Simulation summary

Compound; Space group; System; Functional; Remark; Volume [Å³ per atom]
tetragonal BiSbOS2; #129; (001) biaxial strain, ε = -1.5%; r2SCAN+D3(BJ); -; 20.3
monoclinic ordered Sc0.375In0.375Al0.25N; #10; -3% uniaxial strain parallel to [010]; r2SCAN; -; 10.9
monoclinic ordered RhBiSe0.5S0.5; #4; -; PBEsol; -; 19.9
SiGe4; R3m; -; MS2; -; 22.3
rhombohedral ScCuTe2; #160; -; MACE-MPA-0 (machine-learned potential); -; 26.9
hexagonal TaVB4; #191; -; r2SCAN; -; 8.4
rhombohedral CrPtS2; #166; -; HSE12s; doubtful: it relaxed to a cell whose proportions differ from the given one's by over 8%; 17.8
trigonal Ba2SnS3; #164; -; LDA; -; 28.5